Calculated properties

a regular Ge-Ge bond with added 2 H near the interface of nitrided GeO2 on Ge(001), 1.1 Å into the Ge from interface 2; hybrid DFT (HSE06) (remark: one site in one model; not checked against measurements); binding energy (positive if bound) relative to 2 separate atoms of interstitial H 7.2 Å into the Ge (Fermi level at mid-gap of Ge): 2.53 eV; binding energy (positive if bound) relative to 2 separate atoms of interstitial H 7.2 Å into the Ge (Fermi level at the CBM of Ge): 1.92 eV